Relaxed structures from a DFT study of P at the coincidence interface of Cu(111) with C-terminated 3C-SiC(-1-1-1)

They can include metastable forms and reference structures, such as a clean host or a free molecule. Learned potentials proposed many of the starting structures, and made any amorphous part.

A periodic cell (C36Cu90PSi36), relaxed in r2SCAN with the first 31 atoms held:
163
Lattice="8.8487 2.1895 0 -6.3205 6.5684 0 0 0 24.6943" pbc="T T T"
C 0.001 0.001 20.831
C 5.888 1.471 20.833
C -2.095 2.19 20.832
C 0.859 2.926 20.833
C 3.794 3.65 20.831
C -1.263 5.11 20.837
C 1.683 5.849 20.832
C 4.634 6.554 20.833
C -3.376 7.291 20.832
Si -0.4 1.711 21.481
Si 2.542 2.426 21.503
Si 5.48 3.178 21.503
Si -2.523 3.886 21.495
Si 0.427 4.63 21.495
Si 3.36 5.346 21.503
Si -4.638 6.063 21.481
Si -1.692 6.813 21.495
Si 1.25 7.556 21.481
Cu 0.001 0.001 23.526
Cu -1.202 2.199 23.702
Cu 1.297 2.203 23.661
Cu 3.759 2.185 23.695
Cu 6.296 2.212 23.661
Cu 2.542 4.413 23.695
Cu 5.08 4.353 23.695
Cu -3.814 6.512 23.702
Cu 3.789 6.536 23.661
Cu 1.228 6.618 23.702
Cu -2.509 4.327 23.794
Cu 0.038 4.422 23.794
Cu -1.317 6.581 23.794
Cu 0.015 1.456 1.049
Cu -5.074 5.83 1.05
Cu 2.537 1.45 1.09
Cu 5.056 1.484 1.111
Cu -1.254 3.649 1.123
Cu 1.28 3.639 1.111
Cu 3.79 3.652 1.109
Cu 6.324 3.667 1.091
Cu -2.538 5.831 1.122
Cu 2.511 5.837 1.091
Cu 5.035 5.832 1.112
Cu -0.006 5.854 1.121
Cu 1.26 8.049 1.054
Cu 1.262 0.728 3.131
Cu 7.589 2.929 3.131
Cu 2.518 7.304 3.133
Cu -2.538 2.927 3.167
Cu 0.006 2.914 3.155
Cu 2.534 2.914 3.164
Cu 5.057 2.936 3.166
Cu -3.809 5.113 3.155
Cu -1.265 5.111 3.173
Cu 1.262 5.107 3.166
Cu 3.776 5.11 3.167
Cu -2.527 7.304 3.165
Cu -0.001 7.315 3.156
Cu -0.001 0.004 5.199
Cu -1.271 2.199 5.21
Cu 1.266 2.187 5.214
Cu 3.802 2.196 5.229
Cu 6.328 2.207 5.211
Cu -2.539 4.391 5.219
Cu 0.001 4.376 5.227
Cu 2.522 4.377 5.232
Cu 5.043 4.391 5.234
Cu -3.794 6.58 5.216
Cu -1.258 6.572 5.219
Cu 1.259 6.575 5.213
Cu 3.78 6.577 5.213
Cu -0.03 1.458 7.251
Cu 2.536 1.472 7.281
Cu 5.091 1.456 7.272
Cu 1.253 3.636 7.291
Cu -1.287 3.664 7.279
Cu 3.788 3.658 7.301
Cu 6.302 3.667 7.286
Cu 0.011 5.827 7.291
Cu -5.058 5.863 7.269
Cu -2.526 5.86 7.282
Cu 2.523 5.859 7.274
Cu 5.037 5.86 7.288
Cu 1.268 8.037 7.267
Cu 1.247 0.773 9.338
Cu -0.083 2.925 9.334
P 2.511 2.903 9.342
Cu 7.56 2.918 9.335
Cu -3.796 5.166 9.341
Cu 0.035 7.272 9.343
Cu 2.544 7.31 9.337
Cu -2.578 2.95 9.359
Cu 5.059 2.929 9.368
Cu -1.273 5.131 9.353
Cu 1.28 5.056 9.376
Cu 3.788 5.119 9.372
Cu -2.502 7.338 9.359
Cu 0.008 0.03 11.351
Cu 6.309 2.097 11.389
Cu -1.366 2.17 11.38
Cu 1.185 2.324 11.36
Cu -2.534 4.462 11.436
Cu 1.351 6.51 11.387
Cu -1.225 6.572 11.44
Cu 3.89 6.631 11.387
Cu -3.768 6.69 11.401
Cu 3.77 2.239 11.472
Cu -0.088 4.394 11.451
Cu 2.565 4.425 11.513
Cu 5.073 4.386 11.51
C 3.799 3.651 13.237
C -1.258 5.112 13.235
C 2.965 0.748 13.289
C 0.835 2.925 13.279
C -4.192 4.391 13.284
C 6.731 4.378 13.283
C 1.704 5.824 13.286
C -6.315 6.567 13.331
C -0.411 8.01 13.285
Si -0.424 1.699 13.877
Si 2.524 2.442 13.876
Si 5.484 3.148 13.875
Si -2.517 3.892 13.893
Si 0.429 4.627 13.892
Si 3.392 5.36 13.879
Si -4.628 6.092 13.881
Si -1.681 6.811 13.896
Si 1.278 7.536 13.881
C -0.422 1.708 15.79
C 2.532 2.44 15.782
C 5.479 3.16 15.782
C -2.519 3.897 15.792
C 0.422 4.624 15.791
C 3.382 5.351 15.784
C -4.624 6.086 15.793
C -1.679 6.809 15.794
C 1.269 7.535 15.793
Si 1.266 1.22 16.408
Si 4.215 1.946 16.411
Si 7.168 2.674 16.408
Si -0.837 3.406 16.419
Si 2.112 4.14 16.411
Si 5.065 4.864 16.411
Si -2.945 5.596 16.42
Si 0.005 6.327 16.42
Si 2.958 7.057 16.409
C 1.267 1.219 18.307
C 4.212 1.946 18.308
C 7.166 2.676 18.307
C -0.835 3.408 18.314
C 2.111 4.142 18.308
C 5.064 4.863 18.308
C -2.947 5.592 18.314
C 0 6.328 18.314
C 2.954 7.055 18.307
Si 0.003 0.001 18.927
Si 5.898 1.465 18.936
Si -2.097 2.19 18.936
Si 0.852 2.922 18.936
Si 3.796 3.65 18.935
Si -1.261 5.11 18.944
Si 1.686 5.845 18.936
Si 4.636 6.564 18.936
Si -3.371 7.294 18.936

A periodic cell (C36Cu90PSi36), relaxed in r2SCAN with the first 31 atoms held:
163
Lattice="8.8487 2.1895 0 -6.3205 6.5684 0 0 0 24.6943" pbc="T T T"
C 0.001 0.001 20.831
C 5.888 1.471 20.833
C -2.095 2.19 20.832
C 0.859 2.926 20.833
C 3.794 3.65 20.831
C -1.263 5.11 20.837
C 1.683 5.849 20.832
C 4.634 6.554 20.833
C -3.376 7.291 20.832
Si -0.4 1.711 21.481
Si 2.542 2.426 21.503
Si 5.48 3.178 21.503
Si -2.523 3.886 21.495
Si 0.427 4.63 21.495
Si 3.36 5.346 21.503
Si -4.638 6.063 21.481
Si -1.692 6.813 21.495
Si 1.25 7.556 21.481
Cu 0.001 0.001 23.526
Cu -1.202 2.199 23.702
Cu 1.297 2.203 23.661
Cu 3.759 2.185 23.695
Cu 6.296 2.212 23.661
Cu 2.542 4.413 23.695
Cu 5.08 4.353 23.695
Cu -3.814 6.512 23.702
Cu 3.789 6.536 23.661
Cu 1.228 6.618 23.702
Cu -2.509 4.327 23.794
Cu 0.038 4.422 23.794
Cu -1.317 6.581 23.794
Cu 0.029 1.459 1.052
Cu 2.551 1.454 1.089
Cu 5.071 1.488 1.111
Cu 1.295 3.644 1.11
Cu -1.237 3.653 1.123
Cu 3.806 3.656 1.108
Cu 6.338 3.672 1.092
Cu -5.059 5.835 1.051
Cu -2.523 5.836 1.121
Cu 2.526 5.843 1.091
Cu 5.051 5.837 1.111
Cu 0.01 5.859 1.12
Cu 1.274 8.054 1.052
Cu 1.292 0.736 3.131
Cu 7.613 2.936 3.135
Cu 2.549 7.315 3.131
Cu -2.506 2.937 3.165
Cu 0.036 2.919 3.156
Cu 2.565 2.921 3.163
Cu 5.088 2.944 3.167
Cu -3.778 5.12 3.155
Cu -1.237 5.122 3.172
Cu 1.288 5.117 3.162
Cu 3.806 5.118 3.163
Cu -2.497 7.313 3.164
Cu 0.03 7.323 3.156
Cu 0.039 0.022 5.197
Cu -1.225 2.211 5.215
Cu 1.316 2.198 5.218
Cu 3.846 2.21 5.228
Cu 6.363 2.216 5.223
Cu -2.492 4.406 5.222
Cu 0.043 4.386 5.218
Cu 2.564 4.389 5.222
Cu 5.094 4.409 5.224
Cu -3.75 6.588 5.212
Cu -1.214 6.59 5.223
Cu 1.31 6.588 5.211
Cu 3.824 6.585 5.21
Cu 0.05 1.486 7.264
Cu 2.594 1.48 7.282
Cu 5.123 1.486 7.295
Cu -1.221 3.682 7.286
Cu 1.324 3.651 7.288
Cu 3.85 3.698 7.281
Cu 6.367 3.686 7.284
Cu 0.083 5.839 7.272
Cu -5.022 5.863 7.252
Cu -2.465 5.875 7.281
Cu 2.582 5.856 7.277
Cu 5.106 5.888 7.287
Cu 1.316 8.054 7.267
Cu 1.297 0.781 9.328
Cu 0.029 2.947 9.338
Cu 7.637 2.946 9.334
Cu -3.724 5.195 9.342
Cu 2.607 7.32 9.333
Cu 2.604 2.932 9.369
Cu -2.497 2.977 9.358
Cu 5.134 2.951 9.368
Cu 1.342 5.091 9.356
Cu 3.862 5.146 9.361
Cu -1.197 5.156 9.364
Cu 0.106 7.304 9.351
P -2.406 7.358 9.354
Cu 0.084 0.022 11.348
Cu -3.646 6.772 11.339
Cu 6.42 2.134 11.419
Cu -1.295 2.191 11.385
Cu 1.221 2.289 11.396
Cu 0.027 4.39 11.438
Cu 1.428 6.513 11.381
Cu 3.981 6.66 11.381
Cu 3.867 2.288 11.496
Cu 2.635 4.42 11.473
Cu 5.146 4.413 11.482
Cu -2.435 4.48 11.458
Cu -1.108 6.589 11.466
C 3.784 3.642 13.245
C -1.269 5.11 13.24
C 2.942 0.739 13.282
C 8.836 2.186 13.327
C 0.818 2.926 13.288
C -4.207 4.382 13.294
C 6.717 4.376 13.274
C 1.69 5.82 13.283
C -0.43 8.006 13.277
Si -0.439 1.697 13.88
Si 2.508 2.435 13.877
Si 5.469 3.147 13.875
Si -2.532 3.887 13.895
Si 0.417 4.624 13.898
Si 3.378 5.353 13.878
Si -4.643 6.087 13.875
Si -1.704 6.808 13.895
Si 1.264 7.53 13.88
C -0.433 1.705 15.791
C 2.521 2.435 15.784
C 5.47 3.156 15.781
C -2.527 3.894 15.793
C 0.413 4.623 15.795
C 3.371 5.346 15.785
C -4.636 6.082 15.79
C -1.69 6.806 15.792
C 1.258 7.533 15.791
Si 1.256 1.215 16.408
Si 4.205 1.944 16.411
Si 7.159 2.671 16.408
Si -0.845 3.404 16.421
Si 2.103 4.137 16.413
Si 5.055 4.861 16.411
Si -2.957 5.594 16.419
Si -0.005 6.325 16.421
Si 2.948 7.053 16.408
C 1.262 1.216 18.307
C 4.207 1.944 18.308
C 7.16 2.674 18.307
C -0.84 3.407 18.315
C 2.106 4.14 18.309
C 5.059 4.861 18.308
C -2.953 5.59 18.314
C -0.006 6.327 18.315
C 2.948 7.053 18.307
Si 5.893 1.464 18.937
Si -2.102 2.189 18.936
Si 8.847 2.188 18.927
Si 0.847 2.92 18.936
Si 3.791 3.649 18.936
Si -1.266 5.108 18.945
Si 1.681 5.843 18.937
Si 4.631 6.562 18.936
Si -3.376 7.293 18.936

A periodic cell (C36Cu91PSi36), relaxed in r2SCAN with the first 31 atoms held:
164
Lattice="8.8487 2.1895 0 -6.3205 6.5684 0 0 0 24.6943" pbc="T T T"
C 0.001 0.001 20.831
C 5.888 1.471 20.833
C -2.095 2.19 20.832
C 0.859 2.926 20.833
C 3.794 3.65 20.831
C -1.263 5.11 20.837
C 1.683 5.849 20.832
C 4.634 6.554 20.833
C -3.376 7.291 20.832
Si -0.4 1.711 21.481
Si 2.542 2.426 21.503
Si 5.48 3.178 21.503
Si -2.523 3.886 21.495
Si 0.427 4.63 21.495
Si 3.36 5.346 21.503
Si -4.638 6.063 21.481
Si -1.692 6.813 21.495
Si 1.25 7.556 21.481
Cu 0.001 0.001 23.526
Cu -1.202 2.199 23.702
Cu 1.297 2.203 23.661
Cu 3.759 2.185 23.695
Cu 6.296 2.212 23.661
Cu 2.542 4.413 23.695
Cu 5.08 4.353 23.695
Cu -3.814 6.512 23.702
Cu 3.789 6.536 23.661
Cu 1.228 6.618 23.702
Cu -2.509 4.327 23.794
Cu 0.038 4.422 23.794
Cu -1.317 6.581 23.794
Cu 0.036 1.455 1.029
Cu -5.057 5.833 1.044
Cu 1.277 8.052 1.027
Cu 2.548 1.455 1.074
Cu 5.068 1.489 1.084
Cu -1.237 3.644 1.095
Cu 1.297 3.649 1.088
Cu 3.803 3.66 1.088
Cu 6.34 3.668 1.066
Cu -2.528 5.833 1.103
Cu 2.524 5.845 1.076
Cu 5.047 5.837 1.097
Cu 0.009 5.854 1.101
Cu 1.295 0.732 3.117
Cu -2.508 2.926 3.123
Cu 0.046 2.919 3.104
Cu 2.56 2.932 3.127
Cu 5.081 2.947 3.115
Cu 7.625 2.932 3.084
Cu -3.777 5.115 3.138
Cu -1.24 5.096 3.118
Cu 1.292 5.122 3.143
Cu 3.799 5.126 3.139
Cu -2.504 7.311 3.122
Cu 0.028 7.317 3.102
Cu 2.544 7.319 3.112
Cu -1.19 2.222 5.124
Cu 6.368 2.216 5.113
Cu -1.228 6.529 5.112
Cu 0.035 0.027 5.186
Cu 1.32 2.201 5.171
Cu 3.821 2.22 5.154
Cu -2.496 4.376 5.181
Cu 0.051 4.38 5.167
Cu 2.577 4.392 5.212
Cu 5.07 4.411 5.169
Cu -3.75 6.579 5.19
Cu 1.287 6.599 5.179
Cu 3.811 6.6 5.181
Cu 5.063 1.353 7.038
Cu 6.439 3.775 7.087
Cu 0.079 1.506 7.233
Cu 2.571 1.469 7.238
Cu -1.217 3.693 7.245
Cu 1.314 3.664 7.227
Cu -2.494 5.847 7.247
Cu 0.05 5.817 7.228
Cu -5.031 5.87 7.25
Cu 2.539 5.875 7.222
Cu 5.082 5.9 7.231
Cu 1.298 8.061 7.237
Cu 3.874 3.66 7.347
P 5.738 2.519 8.737
Cu 1.358 0.763 9.334
Cu 2.396 2.913 9.297
Cu -0.043 2.964 9.331
Cu -1.229 5.122 9.321
Cu 1.328 5.059 9.332
Cu -3.69 5.231 9.316
Cu 3.747 5.388 9.263
Cu 2.588 7.407 9.333
Cu -2.589 2.932 9.351
Cu 7.779 2.996 9.358
Cu 0.17 7.122 9.372
Cu -2.375 7.462 9.368
Cu 4.49 3.421 10.127
Cu 0.038 0.024 11.381
Cu 6.312 2.111 11.35
Cu -1.324 2.199 11.412
Cu 1.2 2.267 11.393
Cu 0.047 4.381 11.427
Cu -2.405 4.505 11.392
Cu 1.456 6.469 11.388
Cu -3.717 6.675 11.36
Cu 3.964 6.695 11.372
Cu 2.69 4.371 11.457
Cu -1.126 6.54 11.462
Cu 3.745 2.086 11.821
Cu 5.169 4.669 11.914
C -1.269 5.111 13.245
C 2.948 0.743 13.324
C 0.814 2.92 13.301
C 3.782 3.643 13.337
C 6.722 4.376 13.339
C 1.684 5.819 13.295
C 4.637 6.554 13.318
C -0.429 8.015 13.281
C 2.522 8.752 13.35
Si -0.433 1.692 13.902
Si 2.481 2.435 13.939
Si 5.483 3.131 13.937
Si -2.519 3.904 13.927
Si 0.413 4.622 13.904
Si 3.353 5.36 13.925
Si -4.641 6.082 13.886
Si -1.693 6.804 13.916
Si 1.263 7.532 13.884
C -0.431 1.703 15.809
C 2.518 2.435 15.823
C 5.471 3.153 15.821
C -2.527 3.897 15.817
C 0.413 4.621 15.804
C 3.367 5.349 15.815
C -4.632 6.08 15.801
C -1.686 6.806 15.81
C 1.257 7.533 15.799
Si 1.254 1.21 16.429
Si 4.205 1.939 16.436
Si 7.164 2.668 16.429
Si -0.844 3.403 16.436
Si 2.098 4.139 16.436
Si 5.056 4.865 16.431
Si -2.954 5.596 16.436
Si -0.002 6.323 16.432
Si 2.946 7.058 16.423
C 1.261 1.214 18.32
C 4.207 1.943 18.323
C 7.162 2.673 18.319
C -0.84 3.406 18.324
C 2.104 4.14 18.323
C 5.059 4.862 18.32
C -2.952 5.592 18.324
C -0.004 6.327 18.322
C 2.948 7.055 18.316
Si 5.894 1.463 18.944
Si -2.102 2.189 18.944
Si 0.847 2.919 18.945
Si 3.791 3.649 18.944
Si 1.681 5.844 18.944
Si 4.632 6.563 18.943
Si -3.376 7.292 18.946
Si 2.526 8.756 18.938
Si -1.265 5.108 18.951

A slab (C36Cu91PSi36, net moment 5.9 μB), relaxed in r2SCAN with the first 31 atoms held:
164
Lattice="8.8487 2.1895 0 -6.3205 6.5684 0 0 0 35.66" pbc="T T F"
C 0.001 0 13.914
C 5.888 1.47 13.917
C -2.095 2.189 13.915
C 0.859 2.925 13.917
C 3.794 3.649 13.915
C -1.263 5.109 13.92
C 1.683 5.848 13.915
C 4.634 6.553 13.917
C -3.376 7.29 13.915
Si -0.4 1.71 14.564
Si 2.542 2.425 14.586
Si 5.479 3.177 14.586
Si -2.523 3.885 14.578
Si 0.427 4.629 14.578
Si 3.36 5.345 14.586
Si -4.638 6.062 14.564
Si -1.692 6.812 14.578
Si 1.25 7.555 14.564
Cu 0.001 0 16.609
Cu 1.297 2.202 16.744
Cu 6.296 2.211 16.744
Cu 3.789 6.535 16.744
Cu -1.202 2.198 16.786
Cu 3.759 2.184 16.779
Cu 2.542 4.412 16.779
Cu 5.08 4.352 16.779
Cu -3.814 6.511 16.786
Cu 1.227 6.617 16.786
Cu -2.509 4.326 16.877
Cu 0.038 4.421 16.877
Cu -1.317 6.58 16.877
P 4.215 1.946 5.136
C 3.068 0.843 6.337
C 5.744 1.504 6.337
C 3.833 3.491 6.337
C -0.001 0.011 6.425
C -4.201 4.376 6.425
C 1.68 5.831 6.425
C 0.865 2.914 6.563
C 6.728 4.364 6.564
C -1.268 5.129 6.564
Si 3.39 5.282 6.778
Si -4.581 6.132 6.778
Si 1.196 7.561 6.778
Si -0.419 1.698 6.955
Si -2.531 3.893 6.956
Si 0.427 4.626 6.956
Si 2.537 2.431 7.094
Si 5.473 3.157 7.094
Si -1.686 6.819 7.094
C 3.381 5.324 8.78
C -4.612 6.102 8.78
C 1.238 7.549 8.78
C -0.419 1.699 8.892
C 2.529 2.434 8.949
C 5.479 3.161 8.949
C -2.53 3.893 8.893
C 0.427 4.627 8.893
C -1.685 6.811 8.95
Si 2.951 7.055 9.382
Si 1.265 1.204 9.503
Si 7.171 2.665 9.503
Si -0.839 3.406 9.506
Si 2.115 4.148 9.504
Si 5.048 4.871 9.505
Si -2.961 5.594 9.505
Si 0.011 6.332 9.505
Si 4.214 1.946 9.564
C 2.951 7.055 11.326
C 1.265 1.207 11.393
C 4.211 1.945 11.431
C 7.17 2.668 11.393
C -0.837 3.407 11.396
C 2.114 4.148 11.395
C 5.053 4.868 11.395
C -2.959 5.59 11.396
C 0.007 6.332 11.396
Si 5.902 1.463 12.034
Si -2.101 2.189 12.021
Si 0.852 2.919 12.021
Si 3.793 3.654 12.035
Si -1.263 5.111 12.027
Si 1.691 5.851 12.016
Si 4.624 6.566 12.016
Si -3.375 7.289 12.034
Si 2.532 8.747 12.009
Cu 0.017 1.449 18.833
Cu -5.07 5.825 18.832
Cu 1.263 8.044 18.833
Cu 2.539 1.444 18.87
Cu 5.059 1.477 18.89
Cu -1.25 3.643 18.9
Cu 1.282 3.633 18.889
Cu 3.793 3.646 18.887
Cu 6.327 3.66 18.87
Cu -2.536 5.824 18.9
Cu -0.004 5.848 18.901
Cu 2.514 5.833 18.871
Cu 5.038 5.826 18.889
Cu 1.262 0.717 20.917
Cu -2.533 2.915 20.945
Cu 0.007 2.903 20.938
Cu 2.534 2.903 20.945
Cu 5.059 2.922 20.945
Cu 7.588 2.916 20.918
Cu -3.807 5.099 20.937
Cu 1.263 5.098 20.946
Cu 3.78 5.099 20.945
Cu -2.527 7.291 20.945
Cu 0.002 7.302 20.94
Cu 2.521 7.295 20.918
Cu -1.265 5.101 20.953
Cu -1.268 2.176 22.997
Cu 1.261 2.171 22.998
Cu 3.792 2.176 23.005
Cu 6.32 2.182 22.998
Cu -2.538 4.369 23.002
Cu -0.006 4.363 23.002
Cu 2.52 4.361 23.005
Cu 5.048 4.37 23.005
Cu -3.8 6.555 22.997
Cu -1.266 6.558 23.002
Cu 1.259 6.557 22.997
Cu 3.779 6.556 22.998
Cu 2.522 8.745 22.992
Cu -0.008 1.445 25.063
Cu 2.521 1.445 25.065
Cu 5.051 1.446 25.066
Cu -1.275 3.635 25.065
Cu 1.253 3.632 25.066
Cu 3.783 3.635 25.066
Cu 6.312 3.637 25.064
Cu -5.066 5.825 25.063
Cu -2.537 5.827 25.065
Cu -0.008 5.824 25.065
Cu 2.518 5.823 25.064
Cu 5.045 5.827 25.065
Cu 1.256 8.014 25.063
Cu 1.253 0.708 27.12
Cu -2.542 2.899 27.121
Cu -0.014 2.897 27.122
Cu 2.515 2.898 27.122
Cu 5.044 2.898 27.122
Cu 7.572 2.898 27.12
Cu -3.803 5.089 27.122
Cu -1.276 5.087 27.123
Cu 1.252 5.086 27.123
Cu 3.78 5.089 27.121
Cu -2.538 7.278 27.123
Cu -0.01 7.276 27.123
Cu 2.516 7.277 27.121
Cu -1.278 2.166 29.163
Cu 1.25 2.167 29.163
Cu 3.779 2.167 29.164
Cu 6.307 2.165 29.163
Cu -2.541 4.356 29.165
Cu -0.013 4.355 29.165
Cu 2.516 4.356 29.164
Cu 5.043 4.355 29.163
Cu -3.804 6.546 29.164
Cu -1.276 6.544 29.165
Cu 1.252 6.544 29.164
Cu 3.78 6.546 29.163
Cu 2.516 8.735 29.162

A slab (C36Cu91PSi36, net moment 5.9 μB), relaxed in r2SCAN with the first 31 atoms held:
164
Lattice="8.8487 2.1895 0 -6.3205 6.5684 0 0 0 35.66" pbc="T T F"
C 0.001 0 13.914
C 5.888 1.47 13.917
C -2.095 2.189 13.915
C 0.859 2.925 13.917
C 3.794 3.649 13.915
C -1.263 5.109 13.92
C 1.683 5.848 13.915
C 4.634 6.553 13.917
C -3.376 7.29 13.915
Si -0.4 1.71 14.564
Si 2.542 2.425 14.586
Si 5.479 3.177 14.586
Si -2.523 3.885 14.578
Si 0.427 4.629 14.578
Si 3.36 5.345 14.586
Si -4.638 6.062 14.564
Si -1.692 6.812 14.578
Si 1.25 7.555 14.564
Cu 0.001 0 16.609
Cu 1.297 2.202 16.744
Cu 6.296 2.211 16.744
Cu 3.789 6.535 16.744
Cu -1.202 2.198 16.786
Cu 3.759 2.184 16.779
Cu 2.542 4.412 16.779
Cu 5.08 4.352 16.779
Cu -3.814 6.511 16.786
Cu 1.227 6.617 16.786
Cu -2.509 4.326 16.877
Cu 0.038 4.421 16.877
Cu -1.317 6.58 16.877
P 5.479 3.161 5.13
C 5.857 1.634 6.375
C 3.967 3.599 6.375
C 6.613 4.253 6.375
C 0.845 2.915 6.484
C -4.212 4.38 6.459
C -1.267 5.11 6.484
C 1.691 5.841 6.484
C -6.317 6.568 6.459
C -3.371 7.297 6.459
Si -0.468 1.69 6.881
Si 2.578 2.444 6.882
Si -2.541 3.844 6.883
Si 0.423 4.623 6.93
Si 3.408 5.317 6.882
Si -4.633 6.082 6.904
Si -1.671 6.86 6.882
Si 1.232 7.578 6.881
Si 5.479 3.162 7.355
C -0.435 1.703 8.841
C 2.542 2.44 8.841
C -2.527 3.877 8.842
C 3.382 5.34 8.841
C -4.633 6.082 8.849
C -1.678 6.824 8.842
C 1.253 7.55 8.841
C 0.423 4.623 8.87
C 5.479 3.161 9.115
Si 1.264 1.223 9.458
Si -0.842 3.404 9.481
Si 2.113 4.136 9.48
Si -2.941 5.592 9.46
Si -0.001 6.33 9.481
Si 2.946 7.05 9.458
Si 4.188 1.921 9.556
Si 7.199 2.666 9.554
Si 5.051 4.899 9.556
C 1.266 1.217 11.368
C 4.198 1.933 11.426
C 7.183 2.671 11.424
C -0.838 3.406 11.381
C 2.111 4.139 11.38
C 5.056 4.88 11.426
C -2.949 5.591 11.371
C -0.002 6.33 11.381
C 2.951 7.055 11.368
Si 5.898 1.459 12.031
Si -2.096 2.194 12.031
Si 0.85 2.919 12.015
Si 3.789 3.651 12.032
Si -4.217 4.386 12.027
Si -1.264 5.109 12.02
Si 1.685 5.844 12.014
Si -6.307 6.565 12.02
Si -3.381 7.284 12.027
Cu 0.016 1.449 18.833
Cu -5.072 5.825 18.831
Cu 1.26 8.044 18.833
Cu 2.537 1.444 18.871
Cu 5.057 1.477 18.89
Cu -1.252 3.643 18.9
Cu 1.281 3.634 18.889
Cu 3.791 3.646 18.887
Cu 6.325 3.66 18.87
Cu -2.538 5.824 18.9
Cu -0.005 5.848 18.901
Cu 2.512 5.834 18.871
Cu 5.036 5.827 18.889
Cu 1.259 0.717 20.916
Cu -2.535 2.915 20.944
Cu 0.005 2.904 20.937
Cu 2.532 2.903 20.945
Cu 5.056 2.922 20.945
Cu 7.585 2.916 20.918
Cu -3.81 5.099 20.936
Cu 1.26 5.098 20.946
Cu 3.777 5.1 20.944
Cu -2.529 7.291 20.945
Cu -0.001 7.302 20.94
Cu 2.518 7.295 20.917
Cu -1.268 5.101 20.953
Cu -1.272 2.177 22.996
Cu 1.257 2.171 22.998
Cu 3.788 2.176 23.005
Cu 6.316 2.183 22.998
Cu -2.543 4.369 23.001
Cu -0.01 4.364 23.002
Cu 2.516 4.362 23.005
Cu 5.044 4.371 23.005
Cu -3.804 6.556 22.997
Cu -1.27 6.559 23.002
Cu 1.255 6.558 22.997
Cu 3.775 6.557 22.997
Cu 2.518 8.746 22.992
Cu -0.013 1.446 25.063
Cu 2.516 1.446 25.065
Cu 5.046 1.447 25.066
Cu -1.28 3.636 25.064
Cu 1.248 3.633 25.066
Cu 3.778 3.636 25.066
Cu 6.307 3.638 25.064
Cu -5.071 5.826 25.063
Cu -2.542 5.828 25.065
Cu -0.013 5.825 25.065
Cu 2.513 5.824 25.064
Cu 5.04 5.828 25.064
Cu 1.252 8.015 25.063
Cu 1.248 0.709 27.12
Cu -2.548 2.9 27.121
Cu -0.02 2.898 27.122
Cu 2.51 2.899 27.122
Cu 5.039 2.899 27.121
Cu 7.567 2.899 27.12
Cu -3.809 5.09 27.122
Cu -1.281 5.088 27.122
Cu 1.247 5.087 27.122
Cu 3.775 5.09 27.121
Cu -2.543 7.279 27.122
Cu -0.015 7.277 27.122
Cu 2.511 7.278 27.12
Cu -1.283 2.167 29.163
Cu 1.246 2.168 29.163
Cu 3.774 2.167 29.163
Cu 6.302 2.166 29.163
Cu -2.546 4.357 29.164
Cu -0.018 4.356 29.165
Cu 2.511 4.357 29.164
Cu 5.038 4.356 29.163
Cu -3.809 6.548 29.163
Cu -1.281 6.545 29.165
Cu 1.248 6.545 29.164
Cu 3.776 6.547 29.163
Cu 2.511 8.736 29.162
